Calculated properties

Ag<sub>4</sub>Zn<sub>2</sub>Al (I4/mmm) by HISS+SOC => electronic density of states near the Fermi level (within about 0.2 eV) 0.280 states/eV per atom
ZrZnBi (I4/mmm) by mBEEF => electronic density of states near the Fermi level (within about 0.2 eV) 0.483 states/eV per atom
TiAgCu<sub>4</sub> (F-43m), +4.5% shear strain between [001] and [110] by r2SCAN => electronic density of states near the Fermi level (within about 0.2 eV) 0.650 states/eV per atom, strain energy 6.687 meV/atom, shearing stress 3.518 GPa
HfTaW<sub>4</sub> (Cmmm), on the lattice of TiTaW4 by optB86b-vdW => electronic density of states near the Fermi level (within about 0.2 eV) 0.564 states/eV per atom
infinite-layer SrCuO<sub>2</sub>, +1.2% uniaxial strain along [110] by LAK => electronic density of states near the Fermi level (within about 0.2 eV) 0.184 states/eV per atom, average Fermi velocity 6.639 10⁵ m/s, strain energy 1.303 meV/atom, σ (uniaxial, tension positive) 3.072 GPa
MoNiAl<sub>2</sub> (Fm-3m), +3% biaxial strain in the (001) plane by LDA => electronic density of states near the Fermi level (within about 0.2 eV) 0.908 states/eV per atom, average Fermi velocity 3.453 10⁵ m/s, ⟨σ<sub>∥</sub>⟩ (tension positive) 6.454 GPa
RhRu (Pm-3m), on the lattice of RhAl by TPSS => electronic density of states near the Fermi level (within about 0.2 eV) 2.057 states/eV per atom, average Fermi velocity 3.135 10⁵ m/s
ordered Sr<sub>0.5</sub>Ca<sub>0.5</sub>Cu (Amm2) by HSE06 => electronic density of states near the Fermi level (within about 0.2 eV) 0.444 states/eV per atom, average Fermi velocity 5.906 10⁵ m/s
Pd<sub>3</sub>InCu<sub>2</sub> (P-3m1) by r2SCAN => electronic density of states near the Fermi level (within about 0.2 eV) 0.463 states/eV per atom, direction-averaged Drude plasma frequency 5.904 eV, free-carrier plasma energy in the ab plane 5.852 eV, unscreened plasma frequency along c 6.006 eV, product of resistivity and electron mean free path, averaged over directions 10.56 10⁻¹⁶ Ω m², resistivity–mean free path product in the basal plane 9.744 10⁻¹⁶ Ω m²
SrPdPt2O6 (Cmmm), +4.5% biaxial strain in the (100) plane by r2SCAN => electronic density of states near the Fermi level (within about 0.2 eV) 0.251 states/eV per atom, strain energy 45.52 meV/atom, ⟨σ<sub>∥</sub>⟩ (tension positive) 12.16 GPa
PdInSn (P42/mmc) by optB86b-vdW => electronic density of states near the Fermi level (within about 0.2 eV) 0.363 states/eV per atom
TaZrVN<sub>3</sub> (P-6), on the lattice of TaNbVN3 by r2SCAN+SOC => electronic density of states near the Fermi level (within about 0.2 eV) 0.357 states/eV per atom
HfSeTe (P3m1), +1.2% uniaxial strain along [11-20] by rVV10 => electronic density of states near the Fermi level (within about 0.2 eV) 0.233 states/eV per atom, strain energy 0.856 meV/atom, σ (uniaxial, tension positive) 0.836 GPa
TiSTe (P3m1) by N12 => electronic density of states near the Fermi level (within about 0.2 eV) 0.542 states/eV per atom
Ni<sub>2</sub>PdGe (P4/mmm) by r2SCAN+rVV10 => electronic density of states near the Fermi level (within about 0.2 eV) 0.510 states/eV per atom, average Fermi velocity 1.751 10⁵ m/s
La<sub>2</sub>YO<sub>3</sub> (P-3m1), +2.4% biaxial strain in the (0001) plane by PBEsol => electronic density of states near the Fermi level (within about 0.2 eV) 0.428 states/eV per atom, strain energy 10.47 meV/atom, ⟨σ<sub>∥</sub>⟩ (tension positive) 4.637 GPa
Ti<sub>4</sub>C<sub>2</sub>SbAs (P-6m2), on the lattice of Sc4C2SbAs by HSE06 => electronic density of states near the Fermi level (within about 0.2 eV) 0.437 states/eV per atom
La<sub>4</sub>Pd<sub>2</sub>Zn<sub>2</sub>BC (I4/mmm), -2.4% uniaxial strain along [100] by MS0 => electronic density of states near the Fermi level (within about 0.2 eV) 0.566 states/eV per atom
NbTa<sub>3</sub>CN<sub>3</sub> (P3m1) by HSE06 => electronic density of states near the Fermi level (within about 0.2 eV) 0.248 states/eV per atom
Li<sub>3</sub>Tl (Fm-3m), at 3 GPa by BEEF-vdW => electronic density of states near the Fermi level (within about 0.2 eV) 0.366 states/eV per atom, average Fermi velocity 8.899 10⁵ m/s
TaRuGe (P-6m2) by SCAN => electronic density of states near the Fermi level (within about 0.2 eV) 0.452 states/eV per atom, average Fermi velocity 6.374 10⁵ m/s
AgTaWMo (Cmm2) by HSE06 => electronic density of states near the Fermi level (within about 0.2 eV) 0.565 states/eV per atom, average Fermi velocity 5.603 10⁵ m/s
La<sub>2</sub>Ag<sub>3</sub>Si (Pmm2) by r2SCAN (remark: doubtful: it relaxed to a cell whose proportions differ from the given one's by over 8%) => electronic density of states near the Fermi level (within about 0.2 eV) 0.606 states/eV per atom, polycrystalline shear modulus in the Voigt-Reuss-Hill approximation 15.69 GPa, Hill-averaged Young's modulus 43.59 GPa, Hill-averaged Poisson ratio 0.390, isotropic aggregate V<sub>P</sub> 3.505 km s⁻¹, transverse elastic wave velocity in the polycrystal 1.491 km s⁻¹
Sc2HfNbGe2 (P-4m2) by MVS => electronic density of states near the Fermi level (within about 0.2 eV) 0.661 states/eV per atom
Au<sub>5</sub>Ni (P4/mmm) by WC => electronic density of states near the Fermi level (within about 0.2 eV) 0.469 states/eV per atom
Hf<sub>2</sub>ZrCN<sub>2</sub> (P3m1), +1.5% uniaxial strain along [11-20] by HSE12s => electronic density of states near the Fermi level (within about 0.2 eV) 0.226 states/eV per atom, strain energy 3.935 meV/atom, σ (uniaxial, tension positive) 6.626 GPa
Ta<sub>3</sub>In (Cmmm) by SCAN+rVV10 => electronic density of states near the Fermi level (within about 0.2 eV) 0.879 states/eV per atom, average Fermi velocity 4.300 10⁵ m/s, ΔE relative to P4/mmm 55.54 meV/atom
NbRuIrMo (Pmmm), on the lattice of NbRuIrCo by HSEsol => electronic density of states near the Fermi level (within about 0.2 eV) 0.730 states/eV per atom, average Fermi velocity 6.722 10⁵ m/s
CoCu<sub>4</sub>Sn (F-43m) by LDA (remark: not the ground state) => electronic density of states near the Fermi level (within about 0.2 eV) 0.871 states/eV per atom, spin polarisation of the electronic states near the Fermi level -37.13 %
Al<sub>4</sub>BP<sub>4</sub>Sb (R3m), at 3 GPa by r2SCAN => electronic density of states near the Fermi level (within about 0.2 eV) 0.107 states/eV per atom
PbSi<sub>2</sub>CGe<sub>2</sub> (P3m1), +3% biaxial strain in the (11-20) plane by mBEEF => electronic density of states near the Fermi level (within about 0.2 eV) 0.047 states/eV per atom, strain energy 19.57 meV/atom, ⟨σ<sub>∥</sub>⟩ (tension positive) 5.136 GPa
Hg<sub>4</sub>Cu (I4/mmm) by HSE12 => electronic density of states near the Fermi level (within about 0.2 eV) 0.309 states/eV per atom